amorphous InGaZnO4 cooled from the melt at 3 K/ps, O atom (bonded to 1 In and 2 Zn; 1.71 Å from the defect) at interstitial H (charge +1; as a hydroxyl; nearest metals Zn at 2.3 Å, Ga at 2.4 Å, Zn at 2.4 Å, In at 2.6 Å and Zn at 2.7 Å)
functional: DFT (r2SCAN)
remark: such values missed their lab check; a learned potential made the glass
¹⁷O NMR quadrupolar coupling parameter C_Q: 4.51 MHz
electric field gradient asymmetry parameter: 0.04